{"compound": "ScSbTe3", "space_group": "Cmc21", "method": "rev-vdW-DF2", "effective mass of electrons [m0]": 0.27}
{"compound": "SnSi6C7", "space_group": "Imm2, orthorhombic", "method": "r2SCAN meta-GGA", "effective mass of electrons [m0]": 0.29}
{"compound": "Cs3KRb2O6", "space_group": "Imm2", "system": "+1.2% biaxial strain in the (001) plane", "method": "HSE06 hybrid DFT", "effective mass of electrons [m0]": 0.66}
{"compound": "K3SbO4", "space_group": "P-43n, cubic", "system": "biaxial ε_∥ = -1.5%, (001) plane", "method": "DFT (PBEsol)", "effective mass of electrons [m0]": 0.49}
{"compound": "SeO2", "space_group": "P212121, orthorhombic", "method": "HSE06+D3", "remark": "doubtful", "effective mass of electrons [m0]": 1.24}
{"compound": "GeC", "space_group": "P3m1", "method": "HSE06 hybrid DFT", "effective mass of electrons [m0]": 0.44}
{"compound": "BeMg3S2Se2", "space_group": "R3m, rhombohedral", "method": "OFR2", "effective mass of electrons [m0]": 0.26}
{"compound": "LaYO3", "space_group": "R-3, rhombohedral", "system": "biaxial ε_∥ = +0.75%, (11-20) plane", "method": "r2SCAN meta-GGA", "effective mass of electrons [m0]": 0.62}
{"compound": "Ga2CuAgO4", "space_group": "P-6m2, hexagonal", "method": "r2SCAN meta-GGA", "effective mass of electrons [m0]": 0.45}
{"compound": "CaHfSiGeO7", "space_group": "P1, triclinic", "method": "r2SCAN meta-GGA", "effective mass of electrons [m0]": 0.51}
{"compound": "HfSiO4", "space_group": "I41/amd, tetragonal", "system": "uniaxial strain ∥ [110]: +0.75%", "method": "DFT (PBEsol)", "remark": "doubtful", "effective mass of electrons [m0]": 1.60}
{"compound": "KCO2H", "space_group": "Cmcm, orthorhombic", "system": "biaxial ε_∥ = +2%, (100) plane", "method": "DFT (PBEsol)", "effective mass of electrons [m0]": 1.85}
{"compound": "Li2CaGeSe4", "space_group": "I-42m, tetragonal", "method": "DFT (PBEsol)", "effective mass of electrons [m0]": 0.36}
{"compound": "Ag2SnCl6", "space_group": "R-3", "system": "-3% biaxial strain in the (0001) plane", "method": "r²SCAN+D3(BJ)", "effective mass of electrons [m0]": 0.58}
{"compound": "ordered Ba0.5Sr0.5TlI3", "space_group": "R3, rhombohedral", "system": "uniaxial strain ∥ [0001]: +4.5%", "method": "PBEsol+D3", "remark": "doubtful: it relaxed to a cell whose proportions differ from the given one's by over 8%", "effective mass of electrons [m0]": 0.77}
{"compound": "V2MoO8", "space_group": "Cmm2, orthorhombic", "system": "biaxial ε_∥ = -1%, (010) plane", "method": "r2SCAN meta-GGA", "effective mass of electrons [m0]": 1.04}